transition-state theory on HSE06-D3(BJ)//r2SCAN+rVV10 with a CCSD(T) cluster correction gives the etch step (*N)2(*NH)SiF + HF(g) + H2O(g) → (*N)(*NH)SiF2 + *NH + H2O(g) (HF breaking the Si-N back bond (to *N), with H2O as the proton's relay) on β-Si3N4(0001) at surface densities of 6.0 F nm⁻² and 6.0 NH nm⁻² (cell area 1.50 nm²) (remark: r2SCAN+rVV10 missed its lab check on barriers) a log10 of the rate constant in s⁻¹ for reaction from the adsorbed state at 25 °C of -13.3, a log10 of the rate constant in s⁻¹ for reaction from the adsorbed state at 250 °C of -3.2 and a log10 of the rate constant in s⁻¹ for reaction from the adsorbed state at 600 °C of 2.1.
ωB97X-D3(BJ) gives the protolysis of Al(CH3CH(CH3)O)(CH3)2 by CH3SH in the gas phase, giving Al(CH3CH(CH3)O)(CH3S)(CH3) and CH4 a r_Al–S (new bond in product 1) of 2.18 angstrom, a MBO of the newly formed Al–S bond in product 1 of 1.18, a Hirshfeld charge of Al in the first product of 0.55 e, a length of the newly formed H–C bond in the second product of 1.10 angstrom and a Mayer bond order between the newly bonded H and C atoms in the second product of 1.00.
r2SCAN ΔSCF on r2SCAN+rVV10 geometries predicts that a Cl atom (bonded to Cl, and to O and Hf of the surface) of intact adsorbed Cl2 on bare m-HfO2(001) surface (θ = 0.95 nm⁻²) (remark: not checked against measurements; the surface is metastable, as it has a lower form; partly dissociated, with a bond stretched by over 18%; at best metastable, as a reacted form is lower; a bond of the surface opens) has a Cl 2p3/2 core-level shift in the initial-state approximation (referenced to Cl bonded to Cl in gas-phase Cl2) of 1.15 eV.
r2SCAN with semicore states gives an O atom (bonded to 3 In at 2.15 Å) in amorphous In-Ga oxide (In:Ga = 1:1) (defect-free, quenched sample 6) (remark: such values missed their lab check; a learned potential made the glass) a ¹⁷O quadrupolar coupling constant C_Q of 2.64 MHz.
PBEsol predicts that amorphous Ta30Si45C25 (melt-quenched) (remark: some light atoms bonded to each other; not fully relaxed; a learned potential made the glass) has an electronic density of states at the Fermi energy of 0.36 states/(eV atom).
r2SCAN ΔSCF on r2SCAN+rVV10 geometries predicts that a C atom (bonded to 3 H and O; one of 4 alike) of intact adsorbed Ge(OMe)4 on clean Cu(111) surface (θ = 1.14 nm⁻²) (remark: not checked against measurements; at best metastable, as a reacted form is lower) has an initial-state part of the C 1s shift (relative to C bonded to 3 H and O in gaseous Ge(OMe)4, after adding the adsorbate-free surface's work function) of 0.38 eV.
r2SCAN predicts that a substitutional Al impurity at the Hf site complexed with a substitutional Ta impurity at the Hf site in ordered Hf0.5Zr0.5O2 [Pc, #7] (ordered alloy, ground-state structure in each charge state) (remark: the supercell may bias an open shell's anisotropy; not checked against measurements) has a lowest eigenvalue of the elastic dipole tensor in charge state +1, with the Fermi level at the VBM (positive for lattice expansion) of -12.0 eV, an intermediate principal value of the elastic dipole tensor (positive = expansive) for charge state +1, Fermi level at the VBM of -9.7 eV and a largest principal value of the elastic dipole tensor in charge state +1 with the Fermi level at the VBM (positive for lattice expansion) of -2.8 eV.
r2SCAN gives Ga2O3 [C2/m, #12] (β-Ga₂O₃-type cell with a longest and b shortest, β = 104°, strain applied only perpendicular to the (010) planes, transverse dimensions held constant) a true stress at 1.2% elongation of 4.12 GPa, a true stress at 3% elongation of 9.76 GPa and a true stress at 6% elongation of 17.8 GPa.
RPBE//rev-vdW-DF2 gives the H-transfer step from adsorbed CH3CH2CHCH2 to the Ir(100) surface, CH3CH2CHCH2* → CH3CHCHCH2* + H* (remark: not checked against measurements) a reaction energy relative to isolated adsorbed species, without coadsorbate interactions of -0.46 eV.
ωB97M-V//r2SCAN+rVV10 gives the reaction NH3(g) → NH2* + H* (dissociative adsorption; NH2 goes to the Ga atom and H to the N atom) at two top atoms that face each other across a trough (bare Ga and bare N) on clean GaN(10-10) surface (1.32 nm² supercell) (remark: not checked against measurements) an E_ads of the unreacted molecule (negative = bound) of -1.62 eV and an overall reaction energy, from the separated reactants to the product of -1.71 eV.
HSE06 gives C on N's site next to Zr on Al's site in wurtzite AlN [P63mc] (charge +1, spin 1/2, about C3v symmetry, nucleus: Zr with 3 N at 2.04 Å and 1 C at 2.10 Å, part of the defect, 2.1 Å from the atom with the most spin) a quadrupole interaction constant eQV_zz/h for zirconium-91 of -44.9 MHz, an electric field gradient asymmetry parameter of 0.00, a site spin magnetisation (Voronoi-cell integration) of 0.138 electrons, a s-orbital spin population in the atom's PAW sphere of 0.045 electrons, a spin-up minus spin-down p occupation in the atom's PAW sphere of 0.013 electrons and an atomic d spin population ρd (PAW sphere) of 0.088 electrons.
HSE06 on r2SCAN geometries predicts that an O atom (bonded to 3 In and 1 Ga; 3.43 Å from the defect) at an O vacancy holding one H (charge -1; as H on metal; the missing O was bonded to 3 In and 1 Ga; nearest metals In at 1.9 Å, In at 2.0 Å, Ga at 2.1 Å, In at 2.7 Å and Ga at 3.7 Å) in amorphous ternary oxide containing indium and gallium in a mole ratio of 3 to 1 (remark: such values missed their lab check; a learned potential made the glass; it may ionize in a larger cell; metals trap two of the electrons, and in HSE06 such forms are almost never as stable as charge +1) has a ¹⁷O quadrupolar coupling constant C_Q of 1.70 MHz.
r2SCAN predicts that Ge substituting for Cu at the (211) twin boundary in θ-CuAl2 (Γ = 1/0.74 atoms/nm²) (remark: not checked against measurements) has a change in Griffith work of interfacial separation per solute atom (Rice-Wang, negative if embrittling), solute at the energetically preferred site on either fracture surface of -1.36 eV, a change in work of separation per unit area (solute at its most stable site on either fracture surface) of -0.30 J/m^2 and a solute segregation energy to the free surface of CuAl2, substitutional bulk reference, most favourable site on either fracture surface (negative favours segregation) of -1.55 eV.
r2SCAN gives an O atom (bonded to 2 Ga; 3.26 Å from the defect) at an O vacancy (charge +2; the missing O was bonded to 2 In and 1 Ga; nearest metals In at 2.2 Å, Ga at 2.8 Å, In at 3.0 Å, Zn at 3.2 Å and Ga at 3.3 Å) in amorphous In-Ga-Zn oxide (In:Ga:Zn = 1:3:2) (remark: not checked against measurements; a learned potential made the glass; without the cell's charged background, about 0.2 eV higher per unit of positive charge; with the core hole its sign may differ) an initial-state O 1s core-level binding energy shift relative to the O average in the defect-free film of -0.46 eV and an O 1s BE shift (initial state only, same atom, defective minus pristine) of -0.10 eV.
RPBE//rev-vdW-DF2 gives CoCp(CO)2 adsorbed on Si-terminated CoSi2(111) precovered with 6.1 I per nm² (supercell area of 1.49 nm²) (remark: the same calculation in rev-vdW-DF2 missed its lab check on clean surfaces; the search may have missed a lower arrangement of the layer; it binds differently on the clean surface) an adsorption energy relative to that on the clean surface (positive = destabilized) of 0.12 eV.
HSE06 gives a substitutional Hf impurity at the Si site complexed with an O self-interstitial in α-quartz SiO2 [P3221, #154] (ground-state configuration in each charge state) (remark: the supercell may bias an open shell's anisotropy; not checked against measurements) an E_f(strained) − E_f(unstrained) for q = -1 at EF = E_VBM, hydrostatic ΔV/V0 = -1.5% of 100 meV, an E_f(strained) − E_f(unstrained) for q = -1 at EF = E_VBM, hydrostatic ΔV/V0 = +1.5% of -95 meV, an E_form(ε_biax = -2%) − E_form(ε_biax = 0), (001) plane, q = -1, EF = EV of 252 meV, an E_form(ε_biax = +2%) − E_form(ε_biax = 0), (001) plane, q = -1, EF = EV of -227 meV, an E_form(ε = -1%) − E_form(ε = 0), uniaxial σ ∥ [100], q = -1, EF = EV, lowest-energy orientation of 13 meV and an E_form(ε = +1%) − E_form(ε = 0), uniaxial σ ∥ [100], q = -1, EF = EV, lowest-energy orientation of -95 meV.
PBE0-D3(BJ)/SMD//B3LYP-D4 predicts that Si–Si bond breaking by HF attack on Si(OH)3-Si(SiH3)3 in water (cluster model for Si) (with 3 extra explicit water molecules and 1 M etchant, via an associative route) (remark: this method missed its lab check; in ωB97M-V/SMD it lies below a neighboring minimum, so is no barrier from that side) has a TS3 free energy referenced to the free reactants (H transfer, 25 °C) of 26.8 kJ/mol.
transition-state theory on r2SCAN+rVV10 predicts that the etch step F2(g) → F (on a further Ge) + F (on a further Si), with the surface's Si-Ge and Ge-F parted, and Ge-F formed (the first reaction of F2 near the Si-Si back bond of (*Si)SiF3; once the site has reacted with 2 F2) on Si0.5Ge0.5(100)-(2×1), with one F on each dimer atom (near the site: one Si atom starts bonded to Si at 2.34, Si at 2.36, Si at 2.38, Ge at 2.40 Å, 1.22 nm² cell) (remark: this method missed its lab check on barriers; another bond may react more easily; one random arrangement of the alloy; the saddle may be that of another motion) has a log10 of the pseudo-first-order rate constant in s⁻¹ per free site, from the gas at 1 Torr and 250 °C of 4.6, a log10 of the pseudo-first-order rate constant in s⁻¹ per free site, from the gas at 1 Torr and 600 °C of 4.2, a log10 of the rate constant (s⁻¹) from the adsorbed state at 25 °C of 11.7 and a log10 of the rate constant (s⁻¹) from the adsorbed state at 250 °C of 12.0.
r2SCAN predicts that an H atom (of a hydroxyl; nearest O at 1.016 and 1.62 Å; its O has Zn at 2.09 Å (which has 4 O), In at 2.19 Å (5 O), In at 2.28 Å (5 O)) at interstitial H (charge -1; as a hydroxyl; nearest metals Zn at 2.5 Å, In at 2.7 Å, In at 2.9 Å, In at 2.9 Å and In at 3.1 Å) in amorphous ternary oxide containing indium and zinc in a mole ratio of 5 to 1 (remark: such values missed their lab check, which had only other elements; a learned potential made the glass; it may ionize in a larger cell; metals trap two of the electrons, and in HSE06 such forms are almost never as stable as charge +1; includes a lasting rearrangement of the glass) has a ²H quadrupole coupling C_Q (eQV_zz/h) of 0.166 MHz and a quadrupolar asymmetry parameter ηQ of 0.03.
HSE06 on r2SCAN geometries predicts that an In atom (bonded to 6 O; 3.81 Å from the defect) at interstitial H (charge -1; as H on metal; nearest metals Zn at 1.7 Å, In at 1.9 Å, Zn at 2.8 Å, Zn at 3.0 Å and Zn at 3.4 Å) in amorphous ternary oxide containing indium and zinc in a mole ratio of 2 to 1 (remark: such values missed their lab check, which had only other elements; a learned potential made the glass; usually not the lowest form at this charge; includes a lasting rearrangement of the glass) has an indium-115 quadrupolar coupling C_Q of -178 MHz.
HSE06 gives a substitutional Ru impurity at the Zr site in monoclinic ZrO2 (charge -3, spin 1/2, about C1 symmetry, nucleus: Zr with 7 O at 2.01 to 2.30 Å and 1 Ru at 2.79 Å, 2.79 Å from the atom with the most spin) (remark: this charge is never the stable one) a site spin magnetisation (Voronoi-cell integration) of -0.022 electrons, a s-orbital spin population in the atom's PAW sphere of -0.002 electrons and an atomic d spin population ρd (PAW sphere) of -0.015 electrons.
r2SCAN gives a V_N carrying 2 extra H atoms near the Si3N4/Si(001) heterointerface (2.1 Å deep in a-Si3N4, measured from interface 1) (remark: one site in one model; the defect moves or rebonds away from this site; includes a wider rearrangement of the stack; not checked against measurements) a binding energy (positive if bound) relative to 2 separate atoms of interstitial H 4.3 Å into the amorphous Si3N4 (Fermi level at the VBM of Si) of -0.05 eV, a binding energy (positive if bound) relative to 2 separate atoms of interstitial H 4.3 Å into the amorphous Si3N4 (Fermi level at mid-gap of Si) of 1.46 eV and a binding energy (positive if bound) relative to 2 separate atoms of interstitial H 4.3 Å into the amorphous Si3N4 (Fermi level at the CBM of Si) of 2.98 eV.
RPBE//rev-vdW-DF2 gives Al(CH3)* → Al* + CH3* on the Al-terminated Ni2Al3(10-11) surface (remark: the barrier may be too low, as DFT didn't follow the whole path) an activation energy (Ea) relative to the adsorbed reactant state of 0.93 eV.
r2SCAN predicts that an O atom (bonded to 2 Ga and 2 Zn; 3.79 Å from the defect) at an O vacancy holding one H (charge -1; as H on metal; the missing O was bonded to 1 In, 1 Ga and 2 Zn; nearest metals Zn at 1.6 Å, Zn at 1.8 Å, Ga at 2.2 Å, In at 2.3 Å and Zn at 2.6 Å) in a-InGaZnO (In:Ga:Zn = 1:3:6) (remark: not checked against measurements; a learned potential made the glass; it may ionize in a larger cell; metals trap two of the electrons, and in HSE06 such forms are almost never as stable as charge +1; without the cell's charged background, about 0.2 eV higher per unit of positive charge; with the core hole its sign may differ) has an initial-state O 1s core-level binding energy shift relative to the O average in the defect-free film of 0.18 eV and an O 1s BE shift (initial state only, same atom, defective minus pristine) of -0.30 eV.
PBE0-D3(BJ)/SMD//B3LYP-D4 gives the splitting of the Si–N linkage of Si(NHSiH3)F2-NHSiH3 (a molecular model of silicon nitride) by a pair of HF molecules in aqueous media (1 M pre-complexed etchant, +3 explicit H2O, associative route) (remark: this method missed its lab check; the change with temperature is unreliable; ωB97M-V's Si-N barriers are far below those from measured etch rates) a log10 of the Eyring rate constant per bond (s⁻¹) at 80 °C and 1 M preassociated etchant of 4.6.
LAK on r2SCAN geometries gives an O atom (bonded to 1 In and 3 Ga at 1.87 to 2.28 Å) in amorphous In-Ga oxide (In:Ga = 1:5) (defect-free, quenched sample 7) (remark: such values missed their lab check; a learned potential made the glass) a ¹⁷O quadrupolar coupling constant C_Q of -3.80 MHz.
HSE06-D3(BJ)//r2SCAN+rVV10 predicts that a neutral Be atom on Ga's site in H-passivated GaP(001) with a 2×2 reconstruction (every dimer bearing a single H, lateral cell area of 1.18 nm²) (remark: r2SCAN+rVV10 missed its lab check; may include the trapping of the dopant's carrier) has a segregation energy from the tenth atomic layer to the second atomic layer (negative if favourable) of -0.17 eV, a segregation energy from the tenth atomic layer to the fourth atomic layer (negative if favourable) of -0.15 eV, a segregation energy from the tenth atomic layer to the sixth atomic layer (negative if favourable) of 0.02 eV and a segregation energy from the tenth atomic layer to the eighth atomic layer (negative if favourable) of -0.01 eV.
ωB97M-V//ωB97X-D3(BJ) gives the homogeneous gas reaction in which MoH2Cl2 and AlH3 swap ligands to yield MoH3Cl and AlH2Cl (remark: not checked against measurements) a ΔrH(298 K) of -14.1 kJ/mol, a reaction free energy ΔG at 100 °C and 1 bar of -16.3 kJ/mol, a reaction free energy ΔG at 200 °C and 1 bar of -17.1 kJ/mol, a reaction free energy ΔG at 300 °C and 1 bar of -18.0 kJ/mol and a reaction free energy ΔG at 400 °C and 1 bar of -18.8 kJ/mol.
LAK with a full core hole on r2SCAN geometries predicts that the mean spectrum of 8 random O atoms in a-InGaZnO (In:Ga:Zn = 10:1:1) (no defects, quench #7, broadening = 1 eV, energy calibrated to expt. ZnO peak) (remark: not checked against measurements; a learned potential made the glass) has an O K-edge absorption cross section at the 1st of 2 peaks of 0.88 Mb and a σ_peak (O K-edge, 2nd of 2 peaks) of 0.69 Mb.
LAK on r2SCAN geometries predicts that a Zn atom (bonded to 5 O; 3.18 Å from the defect) at interstitial H (charge -1; as H on metal; nearest metals Zn at 1.7 Å, In at 1.9 Å, In at 3.1 Å, Zn at 3.2 Å and In at 3.2 Å) in amorphous In-Ga-Zn oxide (In:Ga:Zn = 4:1:1) (remark: such values missed their lab check; a learned potential made the glass; usually not the lowest form at this charge) has a ⁶⁷Zn quadrupolar coupling constant C_Q of 11.7 MHz.
LAK on r2SCAN geometries gives an O atom (bonded to 4 Zn at 1.91 to 2.07 Å) in a-InGaZnO (In:Ga:Zn = 2:1:3) (quenched structure 4, no defects) (remark: such values missed their lab check; a learned potential made the glass; the sign means little, as η is near 1) a ¹⁷O quadrupolar coupling constant C_Q of 1.32 MHz.
HISS gives Al on Hf's site near the interface of monoclinic HfO2(001) on amorphous SiO2 (0.6 Å into the monoclinic HfO2 layer from interface 2, 7-fold coordinated by O) (remark: one site in one model; involves a charge at which the stack's own anions bond to each other; the same calculation in HSE06 missed its lab check) an effective Hubbard correlation energy U of the defect at charge 0 of -0.13 eV.